r2SCAN run on wurtzite aluminium arsenide in P63mc finished: high-frequency dielectric constant = 8.20, lattice contribution to the static dielectric constant = 2.01, real part of the refractive index = 2.86, optical anisotropy Δn = 0.056, electronic zero-frequency reflectivity R(0) = 0.233, electronic polarizability volume = 7.72 Å³ per formula unit [observed: AlAs (F-43m): electronic permittivity 8.5; AlAs (zincblende, F-43m): refractive index 3.3 (at 500 nm)]
r2SCAN run on rhombohedral MoMg3O6 in R3 finished: high-frequency dielectric constant = 4.25, lattice contribution to the static dielectric constant = 13.0, real part of the refractive index = 2.06, optical anisotropy Δn = 0.023, electronic zero-frequency reflectivity R(0) = 0.120, electronic polarizability volume = 13.0 Å³ per formula unit
r2SCAN run on LaSb5O12 in R-3m finished: high-frequency dielectric constant = 4.09, lattice contribution to the static dielectric constant = 8.03, real part of the refractive index = 2.02, optical anisotropy Δn = 0.029, electronic zero-frequency reflectivity R(0) = 0.114, electronic polarizability volume = 30.9 Å³ per formula unit
r2SCAN run on monoclinic SrGeS2 in Pm finished: high-frequency dielectric constant = 7.92, lattice contribution to the static dielectric constant = 14.9, real part of the refractive index = 2.81, optical anisotropy Δn = 0.649, electronic zero-frequency reflectivity R(0) = 0.226, electronic polarizability volume = 15.7 Å³ per formula unit